DFT results

Within HSE, a neutral La vacancy (16-fold site) in La5Ru3Ga2 (space group I213) (40-atom cell, from the pure elements) (remark: doubtful: it includes the strain energy of another functional's geometry) is found to have an E_f of 3.13 eV.